DFT results

GGA-PBE predicts that the (110) surface of PtPdCo2 in Pmmm (6.5 Å film) has an E_vac − E_F of 5.05 eV.

revPBE predicts that a sheet of LuLaTe6 (under +2.4% of biaxial strain in its plane) (remark: doubtful) has a density of states within about 0.4 eV of the Fermi energy of 0.330 states/eV per atom.

revPBE+D3(BJ) predicts that Hg substituting for In in InBP2 in R3m (1 in 7) (remark: doubtful: it includes the strain energy of another functional's geometry) has a substitutional energy of 0.33 eV.

GGA-PBEsol predicts that the (110) face of orthorhombic NbPt2 in #71 (9.1 Å slab) has a density of states within about 0.2 eV of the Fermi energy of 0.626 states/eV per atom.

PET-OMat-S (machine-learned potential) gives PtNiSiGe in P21 a volume per atom of 14.6 Å^3/atom.

rVV10 predicts that orthorhombic Ti2ZrRuO8 in #71 has a net spin moment of 0.17 μ_B/atom.

HSE predicts that the (110) face of orthorhombic TiSiO4 in #44 (4.9 Å slab) has a calculated E_g^dir of 1.706 eV.

rVV10 gives a neutral Te vacancy (site 3 of 3) in Mo2SeTe3 in P3m1 (24-atom cell, from the pure elements) a ΔE_f of 2.60 eV.

vdW-DF-cx predicts that the (10-10) face of hexagonal TiC in #194 (9.3 Å slab) has a density of states within about 0.2 eV of the Fermi energy of 0.147 states/eV per atom.

r²SCAN gives Pt_Au in rhombohedral Mg5Au in #155 (on 1 of 4 sublattice sites) (remark: doubtful: it includes the strain energy of another functional's geometry) a substitutional energy of -0.67 eV.

LAK predicts that the (101) surface of Ir2ZnB2 in I4/mmm (5.8 Å film) has a calculated energy band gap of 0.00 eV.

BLYP predicts that a (111) film of Na2S (about 11 Å thick, with Ag for the outermost Na) has an E_vac − E_VBM of 4.99 eV.

r²SCAN gives trigonal Al6AsP5 in #157 an electron band mass of 0.32 m_0.

revPBE gives the (0001) surface of Li3Ga2 in R-3m (13.8 Å film) an E_vac − E_F of 3.89 eV.

DFT-LDA predicts that the (0001) face of corundum-type Ga2O3 (6.7 Å slab) has an E_vac − E_VBM of 7.29 eV.

GGA-PBE predicts that the (11-20) surface of HfZr2NbN4 in P-6m2 (7.7 Å film) has an E_vac − E_F of 3.26 eV.

vdW-DF-C09 gives monoclinic Cd6Se3Te2S in #8 (remark: doubtful: it includes the strain energy of another functional's geometry) a formation energy per atom of -0.47 eV/atom.

GGA-PBE predicts that the (11-20) face of hexagonal TaNbN2 in #187 (5.9 Å slab) has an E_vac − E_F of 4.20 eV.

PET-OMAD-S (machine-learned potential) predicts that tetragonal CsRbSnI4Br2 in #119 has a highest Γ-point phonon frequency of the simulation cell of 195.9 cm^-1.

r²SCAN predicts that the (100) face of tetragonal La2Ni2In in #127 (3.8 Å slab) (remark: doubtful) has an E_vac − E_F of 2.39 eV.

vdW-DF-cx predicts that Sn_Bi in a sheet of BiSbS3 (on 1 of 4 sublattice sites) (remark: doubtful: the moment doesn't fit the electron count, so bands are partly filled on this k-mesh) has a total magnetization of the cell of 0.768 μB and a max. atomic spin moment m_s of 0.164 μB.

GGA-PBE gives the (010) face of orthorhombic TiTaNbMo3 in #35 (4.5 Å slab) a calculated energy band gap of 0.00 eV.

GGA-PBEsol gives monoclinic HfGeO4 in #14 a mass per unit volume of 8.047 g cm⁻³, a mean nearest-neighbor separation of 1.921 Å, a unit-cell parameter a of 5.504 Å, a b-axis lattice constant of 4.633 Å, a c-axis length of 5.487 Å and a conventional unit-cell parameter β of 111.6 degrees.

MACE-MPA-0 (machine-learned potential) predicts that rhombohedral MgZnSn2O6 in #146 has a volume per atom of 11.7 Å^3/atom.